## Fe14O23H4 in C2, no. 5
r2SCAN+U+rVV10 results
energy of formation: -1.6 eV/atom